La8GeTe4S3 [No. 166], neutral S vacancy (V_S), 32-atom supercell, referenced to the pure elements
functional: DFT-PBEsol
formation energy: 5.21 eV

ZnPd4Sc5 [No. 123], (110) surface plane, 6.9 Å thin film
functional: DFT-PBEsol
WF: 3.72 eV

Ru3RhCo3 [R3m]
functional: DFT-r2SCAN
net spin moment: 1.00 Bohr magnetons per atom

AuIn2Sn2Sb [R-3m]
functional: DFT-PBEsol
V/N: 25.0 Å3/atom

cubic Laves phase Co2Nb
functional: DFT-r2SCAN
electronic density of states near the Fermi level (within about 0.4 eV): 1.433 states/eV per atom

baddeleyite-type TaNO, (110) surface plane, 3.5 Å thin film
functional: PET-OMat-S (machine-learned potential)
surface energy per unit area: 1.23 J/m2

AlPt2Ba2 [No. 166], (11-20) surface plane, 6.5 Å thin film
functional: PET-MAD-S 1.6 (machine-learned potential)
surface energy per unit area: 0.64 J/m2

MgRu2Sn2 [P4/mbm], (100) surface, 11.2 Å film
functional: optB88-vdW
remark: doubtful: it includes the strain energy of another functional's geometry
surface energy per unit area: 1.67 J/m2

ordered Hf0.75Ti0.25N [No. 12], O at the N position (O_N) (site 1 of 5), sublattice concentration 1/24
functional: DFT-r2SCAN
unit cell dimension a: 10.02 angstrom
b lattice parameter: 4.465 angstrom
c-axis lattice parameter: 8.943 angstrom
average bond length at the dopant site (6 nearest neighbors): 2.313 angstrom
relative change in volume per atom: 0.105 %

Pd3NbMg2 [No. 123], (110) surface plane, 6.2 Å thin film
functional: DFT-HSE06
electronic density of states near the Fermi level (within about 0.2 eV): 0.412 states/eV per atom

Rh2Sb [Pnma], (100) surface, 8.5 Å film
functional: r²SCAN+D3(BJ)-ATM
surface energy per unit area: 1.54 J/m2

Sn3Se2S4 [No. 2]
functional: rev-vdW-DF2
enthalpy of formation: -0.45 eV per atom

La2Cl5At [No. 6], neutral Cl vacancy (V_Cl) (site 5 of 5), cell size N_atoms = 32
functional: DD-r²SCANH
calculated max. energy gap near EF: 3.295 eV
calculated occupied-unoccupied gap: 1.790 eV
M_tot per cell: 1 Bohr magnetons
maximum atom-resolved spin moment: 0.143 Bohr magnetons

caesium hexachlororuthenate(IV) [No. 225], (110) surface plane, 7.2 Å thin film
functional: DFT-HSE06
calculated VBM–CBM gap: 1.77 eV

InSiTe3 [P-31m], sheet, 1 layer
functional: rev-vdW-DF2
calculated direct band gap: 0.845 eV

Cu2ZnSnS4 [I-42m], Bi substituting for Cu, 1 in 10
functional: DFT-HSE06
ΔE_sub: 3.89 eV

titanium trisulphide [No. 11]
functional: DFT (LDA)
calculated occupied-unoccupied gap: 0.127 eV

Zr4SnSe5Te5 [P3m1], neutral Sn-on-Te antisite (site 4 of 5), 45-atom cell
functional: r²SCAN+D3(BJ)
average outward displacement of the defect's nearest neighbors: 0.018 angstrom
largest host-atom relaxation distance: 0.040 angstrom

Ag2CuPSe4 [I-4], Ge substituting for P, 1 in 5
functional: DFT-HSE06
remark: doubtful: it includes the strain energy of another functional's geometry
ΔE_sub: -0.02 eV

K2NaTiOF5 [I4mm]
functional: DFT-HSE06
calculated direct band gap: 6.281 eV

Y2Ni4ZnAs3 [C222], Au substituting for Ni (site 2 of 3), 1 in 12
functional: DFT-HSE06
ΔE_sub: 1.03 eV

IrGa2O6, (010) film, about 10 Å thick (on the ordered crystal's own axes)
functional: DFT-PBEsol
unit cell dimension a: 4.508 angstrom
b lattice parameter: 8.332 angstrom
average nearest-neighbor distance ⟨dNN⟩: 1.884 angstrom
distance between the outermost atomic planes: 9.514 angstrom

Ba2InPbP [P21/m]
functional: DFT-PBEsol
frequency of the lowest Γ-point optical mode (negative values denote imaginary frequencies): 26.90 1/cm

Ti4N4SO [No. 8]
functional: r²SCAN+D3(BJ)
electron effective mass m*: 1.02 mₑ